At the HSE06-D3(BJ)//r2SCAN+rVV10 level, MoO2Cl2 adsorbed on a full inhibitor layer of bis(dimethylamino)dimethylsilane (bound by SiMe2(NMe2)2 + 2 H* → SiC4H13N* + C2H7N; 2.0 per nm²), less one molecule per cell, on amorphous WO3 with 4.1 × 10¹⁴ OH/cm² (model of W native oxide) (1.46 nm² periodic slab model) (remark: not checked against measurements; one patch of a glass that a learned potential made) shows a ΔE_ads for the molecularly adsorbed state (negative = stable) of -1.45 eV. At the r2SCAN+rVV10 on rescaled rev-vdW-DF2 geometries level, substitutional As at the Mo site 0.6 Å below the Si-terminated Mo3Si(110) surface (off-site relaxation of As) (remark: the same calculation in rev-vdW-DF2 missed its lab check on pure metals) shows a substitution energy E_sub with AsH3 gas minus 3/2 H2 as the As reservoir and solid Mo as the Mo reservoir of 0.05 eV and a segregation energy relative to the equivalent site 4.1 Å below the surface (negative if this site is favored) of -1.27 eV. According to HISS, a Si dangling bond (backed by three Si, a model of the Pb1 centre) with added Cl near the interface of Si4O5N2 on Si(001) (1.1 Å into the Si from interface 2) (remark: one site in one model; shallow levels aren't counted; a lower structure may be missing) has a stable charge state throughout the Si band gap of 0.00 e. At the ωB97X-D3(BJ) level, the gas-phase silylation Mo((CH3)3CN)2(N(CH3)2)2 + SiH4 → Mo((CH3)3CN)2(N(CH3)2)(SiH3) + HN(CH3)2 shows a ΔS of reaction at 1 bar and 298 K of 29.7 J/(mol K) and a zero-point vibrational energy contribution to the heat of reaction of 13.1 kJ mol⁻¹. According to r2SCAN, N on C's site in C in Fd-3m (charge -1) (remark: such values missed their lab check) has an initial-state C 1s core-level shift (CLS) in binding energy vs. pristine bulk, mean over 3 atoms 1.4 Å from the defect centre of 0.02 eV, an initial-state C 1s BE shift vs. pristine bulk (one atom, 2.2 Å from defect center) of -4.47 eV, an initial-state C 1s core-level shift (CLS) in binding energy vs. pristine bulk, mean over 3 atoms 2.3 Å from the defect centre of -0.74 eV, an initial-state C 1s core-level shift (CLS) in binding energy vs. pristine bulk, mean over 6 atoms 2.5 Å from the defect centre of -0.56 eV, an initial-state C 1s core-level shift (CLS) in binding energy vs. pristine bulk, mean over 2 atoms 2.7 Å from the defect centre of -0.56 eV and an initial-state C 1s core-level shift (CLS) in binding energy vs. pristine bulk, mean over 3 atoms 2.8 Å from the defect centre of -1.44 eV. According to rev-vdW-DF2 on r2SCAN+rVV10 geometries, one CO2 molecule in bridged organosilica glass (SiCOH) with 25% CH2 and 75% O bridges (simulated as Si32C16O48H32) (permeation bottleneck of one glass cell, within a ring comprising 7 silicon and 7 oxygen atoms, nearest atom of the undisturbed matrix 2.45 Å from the centre, shortest contact 2.58 Å, O to H) (remark: not checked against measurements; the glass is a bond-switching model) has an energy barrier for permeation from the gas phase to the highest saddle point on the most favourable path through the glass of 0.25 eV and an overall diffusion barrier along the optimal minimum-energy path (MEP) through the glass, referenced to the lowest-energy site of 0.64 eV. At the rev-vdW-DF2 level, AlH(CH3)F* → Al(CH3)F* + H* on Al/Ir-terminated IrAl(110) (remark: this method missed its lab check; no saddle was found on the path) shows an energy of the highest point on the proposed path relative to the gas-phase reactant of -2.94 eV. According to r2SCAN + transition-state theory, O-site vacancy in 5:1 Ga:Zn amorphous oxide (cation atomic ratio) (model 3 (174 atoms/cell)) (remark: a learned potential made the glass; not checked against measurements; corrected for the glass's own relaxation) has a common logarithm of the defect's diffusion coefficient in cm² s⁻¹, charge state +2, 100 °C of -21.5, a common logarithm of the defect's diffusion coefficient in cm² s⁻¹, charge state +2, 200 °C of -17.2, a common logarithm of the defect's diffusion coefficient in cm² s⁻¹, charge state +2, 300 °C of -14.5 and a common logarithm of the defect's diffusion coefficient in cm² s⁻¹, charge state +2, 400 °C of -12.5. At the LDA level, Al-doped rutile TiO2 with 1 Al replacing Ti and 1 interstitial H per 8 formula units (lowest-energy configuration found, (001) film under -2% biaxial strain, space group P1, ideal rutile axes with a ≤ b) (remark: the same calculation in r2SCAN+rVV10 missed its lab check; r2SCAN+rVV10 missed a lab check of how strain shifts anatase's soft mode; undoped rutile TiO2 comes out much too soft) shows a polar soft-mode frequency ωSM along a of 62 1/cm, a frequency of the b-polarised soft phonon of 62 1/cm, a polar soft-mode frequency ωSM along c of 121 1/cm, a soft-mode fraction of the ionic dielectric constant along a of 0.14, a fractional soft-mode contribution to ε_ion along b of 0.17 and a soft-mode dielectric strength normalised to the sum over all polar phonons (E ∥ c) of 0.34. At the B2GP-PLYP-D3(BJ)//ωB97X-D3(BJ) level, dissociative electron capture by gaseous Mo(C2H4)(CO)3 to form the Mo(C2H4)(CO)2⁻ anion and neutral CO (remark: not checked against measurements) shows a minimum energy thermochemically required for the reaction at 0 K of 0.93 eV. According to ωB97X-D3(BJ), gaseous VO(OMe) (name: methoxooxovanadium) has a Hirshfeld charge on V of 0.69 e, a charge from Hirshfeld population analysis on the lone O bound to the central V of -0.44 e, a total Hirshfeld charge of the OCH₃ ligand of -0.25 e, an integrated spin density on the V atom (Hirshfeld partitioning) of 2.12, a Hirshfeld spin population on the terminal O atom bonded to the central V of -0.13 and a methoxido ligand spin population from Hirshfeld analysis of 0.01. According to rev-vdW-DF2, single Nb atom on S-deficient freestanding monolayer 1H-NbS2, one S atom removed from the top surface (adsorbed from above) (remark: the same calculation in r2SCAN+rVV10 missed its lab check) has an out-of-plane position relative to the sheet centre plane of 2.04 angstrom. At the rev-vdW-DF2 level, CH3CHCH2* → CH3CHCH* + H* on Al/Sc-terminated Al3Sc(111) (remark: this method missed its lab check) shows an activation energy from the adsorbed reactant of 0.91 eV and a transition-state energy relative to the gas-phase reactant of 0.04 eV. At the PBE0-D3(BJ)//ωB97X-D3(BJ) level, F⁻ formation from gaseous CF3SF5 by electron-induced ion-pair dissociation, leaving SF5CF2⁺ (parent molecule: trifluoromethylsulfur pentafluoride) (remark: not checked against measurements) shows a minimum energy thermochemically required for the reaction at 0 K of 11.00 eV. At the optB88-vdW//r2SCAN+rVV10 level, the reaction MoCl5 → MoCl4* + Cl* at a full inhibitor layer of butyl(dimethylamino)dimethylsilane (bound by SiMe2(nBu)(NMe2) → SiC8H20N* + ½ H2; 2.0 per nm²) on clean (110) facet of Mo (1.54 nm² periodic slab model) (remark: not checked against measurements; other bonds change too; the inhibitors move aside, over an unknown barrier) shows a reaction energy from the separated reactants to the adsorbed products of -5.97 eV. According to PBE0-D3(BJ) on r2SCAN+rVV10 geometries, the reaction Si-O + H2 → Si-H + H-O of one molecule with one Si-O bond in fluorinated silicate glass (SiOF) containing 7 at.% F (Si36F8O68 cell) (one 1.62 Å Si-O bond singled out for a low TS, attacked Si center bearing 1 F and 3 O, outgoing O attached to 2 Si with its other bond 122° from the one that breaks) (remark: the same calculation in r2SCAN+rVV10 missed its lab check on reaction energies; the glass is a bond-switching model) has an E(product) − E(empty glass) − E(free molecule) of 1.08 eV.